- tetragonal NaBiCu2O4 in P4/nmm, No. 129: r2SCAN+U magnitude of e²qQ/h at the Bi site 483 MHz, highest Bi NQR frequency 80.6 MHz, principal component of the electric field gradient at the copper site -5.57 ×10²¹ V/m², ηQ(Cu) 0.16, magnitude of e²qQ/h at the Cu site 29.6 MHz, highest Cu NQR frequency 14.9 MHz
- C11H14N2O3Pt in P-1: r2SCAN+rVV10 average N Bader charge -0.96 e, average H Bader charge 0.11 e, average Pt Bader charge 0.50 e, average C Bader charge 0.28 e, average O Bader charge -1.07 e
- rhombohedral HfP2S6 in R3, No. 146: r2SCAN+rVV10 Hf 5d electron count per atom (filled states) 2.6, P 3p electron count per atom (filled states) 2.9, S 3p electron count per atom (filled states) 4.5, DOS-weighted average of E − E_VBM over occupied S 3p states -2.28 eV
- hexagonal Y8NiIn3 in P63mc, No. 186: r2SCAN net magnetization 0.00 μB per atom
- Ca2Ir3ZnGe4 in P-4m2: r2SCAN average Ca Bader charge 1.43 e, average Ir Bader charge -1.24 e, average Zn Bader charge 0.28 e, average Ge Bader charge 0.14 e
- orthorhombic YMg4Cu in Pmma, No. 51: r2SCAN ε1 at 633 nm -17, ε″(633 nm) 20
- monoclinic Co5Ni in Cm, No. 8: r2SCAN volume scaling exponent of the magnetic moment 0.53, bulk modulus B 224 GPa
- monoclinic Au8GaGe2 in P2/m, No. 10: r2SCAN electronic density of states at the Fermi level N(EF) 0.32 per eV per atom
- hexagonal Mg15Sb in P-6m2, No. 187: r2SCAN energy width ΔE of the hyperbolic window 0.00 eV, ⟨ε2^inter⟩ (800–2500 nm) 83
- orthorhombic AgSn2Se3 in Immm, No. 71: r2SCAN (remark: metallic, and in good metals electrons carry most of the heat) ratio of bulk to shear moduli (K/G) 2.62, speed of sound (longitudinal) 3.74 km/s, speed of sound (transverse waves) 1.88 km/s, mean sound speed 2.11 km/s, T_Debye 216 K, minimum lattice contribution to the thermal conductivity 0.50 W m⁻¹ K⁻¹
- Sr2N2Br in C2/c: r2SCAN average Sr Bader charge 1.45 e, average N Bader charge -1.03 e, average Br Bader charge -0.86 e
- tetragonal Nb3Ru in P4/mmm, No. 123: r2SCAN principal component of the electric field gradient at the ruthenium site 8.23 ×10²¹ V/m², ηQ(Ru) 0.00, magnitude of e²qQ/h at the Ru site 91.5 MHz, highest Ru NQR frequency 27.5 MHz
- orthorhombic NdOF (neodymium oxide fluoride) in Pnma, No. 62: r2SCAN average Nd Bader charge 2.24 e, average O Bader charge -1.38 e, average F Bader charge -0.86 e
- monoclinic AlVO4 (aluminum orthovanadate) in P2/c, No. 13: r2SCAN DOS effective mass md* of the conduction band 2.8 m_e, CB effective density of states at 300 K 1.2e+20 cm⁻³, energy of the next conduction band above the lowest one 0.33 eV, mh 1.2 m_e, hole DOS effective mass 2.1 m_e, hole effective density of states (Nv) at 300 K 7.8e+19 cm⁻³
- rhombohedral ordered Sr0.25Ca0.75Br2 in R-3m, No. 166: r2SCAN+rVV10 shifted to the HSE06 gap ordinary index no at 589 nm (E ⊥ c) 1.80, index of refraction along c at a wavelength of 589 nm 1.76
- monoclinic Li2Pb2O3 in P21/c, No. 14: HSE06 calculated bandgap 2.93 eV